First-principles data

Within r2SCAN on HSE06 geometries, a gold substitutional on silicon in 3C-SiC [F-43m] (3C structure, net charge -1, electron spin 1, approximate point group C3v) (remark: the ground state is unsure) is found to have a combined contribution of all gold atoms to the net spin magnetisation of 0.41 electrons, a combined contribution of all carbon atoms to the net spin magnetisation of 1.40 electrons and a combined contribution of all silicon atoms to the net spin magnetisation of 0.19 electrons.